According to PBE+U, LiGdF4 (Cmcm, orthorhombic) has a volume of 13.2 Å³ per atom.